Simulation summary

crystal	space group	system	method	remark	result
C5H4N2O3Se2	P-1, No. 2	-	HSE06+D3	-	longest center-to-vertex distance in the C coordination polyhedron 1.502 Å
C26H18N4Ni	Cmc2_1, No. 36	-	r2SCAN+rVV10	-	longest center-to-vertex distance in the C coordination polyhedron 1.432 Å
C4OS5	Pc	at 4 GPa	HSE06+D3	-	longest center-to-vertex distance in the C coordination polyhedron 1.717 Å; volumetric strain -21.54 %
Ti2Ta2Nb2C3	C2/m, No. 12	+1.5% uniaxial strain along [100]	DFT (r2SCAN)	-	longest center-to-vertex distance in the C coordination polyhedron 2.207 Å; average lateral strain -0.558 %
C17H15NO4	P1, No. 1	+2% biaxial strain in the (001) plane	rVV10	doubtful: the result may have an error that comes from the set-up or the analysis	longest center-to-vertex distance in the C coordination polyhedron 1.519 Å
Si7C	Pm	at 10 GPa	DFT (r2SCAN)	-	longest center-to-vertex distance in the C coordination polyhedron 2.018 Å; volumetric strain -7.593 %
Sr2SiCN4	C2/m, No. 12	-2.4% biaxial strain in the (001) plane	DFT (PBEsol)	-	longest center-to-vertex distance in the C coordination polyhedron 1.240 Å; perpendicular strain ε⊥ along the (001) normal 6.056 %
C8H5ClN4	P-1, No. 2	+1% biaxial strain in the (001) plane	r2SCAN+D3(BJ)	-	longest center-to-vertex distance in the C coordination polyhedron 1.472 Å; perpendicular strain ε⊥ along the (001) normal -0.566 %